Calculated properties

[DFT-r2SCAN] ZnO [P63mc], wurtzite structure, in compression along [2-1-10], other stresses relaxed: true compressive stress at 12% compression = 17.8 GPa
[DFT-PBEsol] AlAs [F-43m], in compression along [100], other stresses relaxed: true compressive stress at 24% compression = 6.80 GPa
[DFT-r2SCAN] Ru [Fm-3m], in compression along [100], other stresses relaxed (remark: run without spin, though a magnetic state lies lower at the highest stress; past the first instability in r2SCAN): true compressive stress at 10% compression = 40.4 GPa, true compressive stress at 12% compression = 46.4 GPa, true compressive stress at 14% compression = 48.6 GPa, true compressive stress at 14.5% compression = 48.9 GPa, true compressive stress at 15% compression = 48.7 GPa, true compressive stress at 15.5% compression = 48.0 GPa
[DFT-PBEsol] CdTe [F-43m], in compression along [100], other stresses relaxed: true compressive stress at 24% compression = 2.54 GPa, true compressive stress at 26% compression = 2.64 GPa, true compressive stress at 28% compression = 2.74 GPa